Simulation summary

r²SCAN+rVV10 predicts that CrITe2 in C2/m has a main component V_zz of the EFG tensor at Cr of -1.21 ×10²¹ V/m², an asymmetry parameter of the electric field gradient at Cr of 0.10, an unsigned quadrupole coupling constant (QCC) of Cr of 4.39 MHz, a Cr NQR frequency ν_NQR (highest line) of 2.20 MHz, a main component V_zz of the EFG tensor at I of -15.6 ×10²¹ V/m² and an asymmetry parameter of the electric field gradient at I of 0.12.

r²SCAN gives Al3Ba2Ga4Zn in P-4m2 a formation energy of -0.41 eV per atom.

r²SCAN+rVV10 gives C24H38N6O4P2PdS4 in P-1 an average electron effective mass of 8.00 m₀.

r²SCAN predicts that MnAu7 in Fm-3m has a plasma frequency of 5.94 eV, a r.m.s. Fermi speed of 8.29 ×10⁵ m/s and a resistivity–mean free path product (ρλ) of 12.2 ×10⁻¹⁶ Ω m².